Calculated properties

| formula | space group | method | remark | result |
|---|---|---|---|---|
| V₂Ni₉Cu | #123 | DFT (r2SCAN) | - | unscreened Drude plasma frequency ħω_p 2.42 eV; minimum unscreened ħω_p over polarizations 1.94 eV; lowest plasmon energy ħω_pl 10.93 eV; quasi-static Q_LSPR (−ε1/ε2) at 633 nm 0.25; αs (opaque sample) 30 %; daylight transmittance of a 10 nm film 10 % |
| C3H5N3O4S | P-1 | r2SCAN+rVV10 | - | per-atom electron population of the occupied N(2p) states 3.8; DOS-weighted average of E − E_VBM over occupied N 2p states -4.51 eV; per-atom electron population of the occupied S(3p) states 1.5; DOS-weighted average of E − E_VBM over occupied S 3p states -6.72 eV |
| In₃Sn₂ | #166 | DFT (r2SCAN) | - | density ρ 7.21 g/cm^3 |
| Ag₃Te | #139 | DFT (r2SCAN) | - | avg. Im ε_inter for λ from 800 to 2500 nm 17 |
| BaSrCoWO₆ | #160 | r2SCAN+U | - | CBM effective mass 1.90 mₑ |
| SrY3Pt8 | P3m1 | DFT (r2SCAN) | - | imaginary part of the interband dielectric function at 3 eV 16; imaginary part of the interband dielectric function at 5 eV 6.1 |
| NbSeS | P-6m2 | r2SCAN+rVV10 | - | plasma energy 1.78 eV; root-mean-square Fermi velocity 2.16 ×10⁵ m/s; ρλ 42.4 ×10⁻¹⁶ Ω m²; smallest intraband plasma frequency 1.48 eV; ωp,max 1.91 eV; best-axis ρλ 35.9 ×10⁻¹⁶ Ω m² |
| TlSbBr6 | C2/c | r2SCAN+rVV10 | - | average Tl Bader charge 0.72 e; average Sb Bader charge 1.82 e; average Br Bader charge -0.42 e |
| orthorhombic Sr₂ScGaO₅ | - | DFT (r2SCAN) | - | effective hole mass along the crystallographic c axis 0.50 mₑ; m*h,b 1.1 mₑ |
| CaLaPtGe₂ | #12 | DFT (r2SCAN) | metallic, and in good metals electrons carry most of the heat | B/G ratio 1.92; speed of sound (longitudinal) 4.17 km/s; shear sound velocity 2.31 km/s; average sound speed v_avg 2.57 km/s; Debye temp. 267 K; amorphous limit of the lattice thermal conductivity 0.59 W/m-K |
| Pd4AgSb | C2/m | DFT (r2SCAN) | - | absorption cross section per particle volume (C_abs/V) for a small sphere immersed in water, 400 to 700 nm 21 μm²/μm³; absorption cross section per particle volume (C_abs/V) for a small sphere immersed in water, 700 to 1350 nm 4.7 μm²/μm³ |
| CrGeRuO₆ | #102 | r2SCAN+U | - | average Cr Bader charge 1.96 e; average Ge Bader charge 2.58 e; average Ru Bader charge 2.15 e; average O Bader charge -1.12 e |
| MnCrVSe₄ | #8 | DFT (r2SCAN) | - | manganese electric field gradient (Vzz) -0.57 ×10²¹ V/m²; Mn quadrupolar asymmetry parameter ηQ 0.49; modulus of the manganese nuclear quadrupole coupling e²Qq/h 4.54 MHz; max. NQR freq. (Mn) 1.31 MHz; chromium electric field gradient (Vzz) -1.19 ×10²¹ V/m²; Cr quadrupolar asymmetry parameter ηQ 0.03 |
| RbNaB₂Cl₈ | #166 | r2SCAN+SOC | - | magnitude of the valence-band spin splitting 0.00 meV; valence-band spin-splitting strength αv 0.00 eV Å; conduction-electron spin splitting 0.00 meV; conduction-band spin-splitting coefficient α 0.00 eV Å |
| CsKGa2I8 | R-3 | r2SCAN+rVV10 | - | mean Cs Bader volume 42.5 Å^3; mean K Bader volume 23.3 Å^3; mean Ga Bader volume 15.3 Å^3; mean I Bader volume 53.4 Å^3 |
| HoSeF | Pnma | DFT (r2SCAN) | - | conduction-band effective mass along a 0.66 mₑ; electron effective mass along b 2.0 mₑ; electron effective mass along the c axis 22 mₑ |